Calculated properties

Q: What does r2SCAN ΔSCF on r2SCAN+rVV10 geometries give for a surface Ru atom (bonded to 2 H and 9 Ru; level with the adsorbate-free surface's top heavy atom; one of 3 alike) beside reacted atomic F (turned into HF (with H from the slab, with no bond to the surface)) on H/Ru(0001) (1 ML, fcc hollow) (coverage 0.99 per nm²) (remark: its lab check passed, but had no case like this; other products may be lower)?
A: The Ru 3d5/2 binding energy (referenced to the Fermi level, calibrated to one measured line) is 279.75 eV, the Ru 3d5/2 binding energy shift relative to the substrate peak is -0.25 eV, the initial-state part of BE(Ru 3d5/2) − BE(substrate Ru 3d5/2) is -0.19 eV and the Ru 3d5/2 final-state shift vs. the substrate line is -0.06 eV.